DFT results

DFT (PBEsol) gives Zr2MgAl (space group Cmmm) (on the lattice of Zr2ZnAl) (remark: doubtful) an average Fermi velocity of 3.237 10⁵ m/s.

DFT (r2SCAN) predicts that Rb2Na2ZrS3Se (space group P1) (remark: without LO-TO splitting) has an ω_max(Γ) of 386 cm⁻¹.

SevenNet-0 (machine-learned potential) predicts that TaNbWRu (space group P4mm) has an average volume per atom of 17.0 Å3/atom.

DFT (r2SCAN) predicts that NbRuCo2 (space group P4/mmm) (shear strain of +4.5% between the [001] and [110] directions) has an avg. NN distance rNN of 2.576 Å, a shortest Ru nearest-neighbour distance of 2.576 Å and a d_max from Ru to its first coordination shell of 2.660 Å.

r²SCAN+rVV10 predicts that TiCo2Pt (space group P4/mmm) (biaxial ε∥ = -1.5%, (001) plane) (remark: doubtful) has a calculated band gap of 0.00 eV.

optB88-vdW predicts that BiSbTe2I2 (space group Pm) has a formation energy of -0.49 eV atom⁻¹.

spline MEAM (force field) gives Si-III (biaxial ε∥ = -2%, (001) plane) an energy difference ΔE with respect to the unstrained lattice of 11.79 meV/atom and an average in-plane normal stress (+ tensile, − compressive) of -5.327 GPa.

PET-OMat-S (machine-learned potential) predicts that MgTiCu4In2 (space group P4/mmm) has a second-order elastic constant C44 of 65.53 GPa, a Poisson's ratio (Hill) of 0.336, a longitudinal wave speed cL in a polycrystal of 4.361 km s⁻¹, a polycrystalline shear wave velocity of 2.167 km s⁻¹ and an elastic-constant Debye temperature TD of 289.6 K.